Simulation summary

Sr$_3$Ni$_2$Al$_7$ (R$\bar{3}$m) by DFT (r2SCAN) → interband ε$_2$ at 0.5 eV 74, interband ε$_2$ at 0.75 eV 46, interband ε$_2$ at 1 eV 36, interband ε$_2$ at 1.25 eV 25, interband ε$_2$ at 1.5 eV 14, interband ε$_2$ at 2 eV 14
Co$_3$Ni (Pm$\bar{3}$m) by DFT (r2SCAN) → interband ε$_2$ at 3 eV 18, interband ε$_2$ at 5 eV 4.0
Sr$_3$Pd$_3$Zn (Cmcm) by DFT (r2SCAN) → interband ε$_2$ at 0.5 eV 57, interband ε$_2$ at 0.75 eV 50, interband ε$_2$ at 1 eV 32, interband ε$_2$ at 1.25 eV 19, interband ε$_2$ at 1.5 eV 13, interband ε$_2$ at 2 eV 9.8
Pd$_4$Pt$_4$Cu (I4/mmm) by DFT (r2SCAN) → interband ε$_2$ at 0.5 eV 138, interband ε$_2$ at 0.75 eV 81, interband ε$_2$ at 1 eV 51, interband ε$_2$ at 1.25 eV 39, interband ε$_2$ at 1.5 eV 31, interband ε$_2$ at 2 eV 21